First-principles data

TaHf (Cmmm, orthorhombic), on the lattice of TiTa
functional: DFT (PBEsol)
total density of states (TDOS) at EF: 1.496 states/eV per atom
mean magnitude of the group velocity on the Fermi surface: 4.825 10⁵ m/s
arithmetic mean of the Voigt and Reuss shear moduli: 55.38 GPa
Young's modulus (Voigt–Reuss–Hill average): 153.6 GPa
ν_VRH: 0.387
polycrystalline longitudinal sound velocity: 4.141 km/s